DFT results

CdSiSb2, film with its surfaces parallel to the (110) planes, ~9 Å thick, indexed on the ordered crystal's axes, outermost Sb replaced by Bi
functional: GGA-PBEsol
ionization potential (IP): 4.41 eV

tetragonal Ba2Sr2Au2O (I4/mmm)
functional: GGA-PBEsol
volume per atom: 30.6 Å³/atom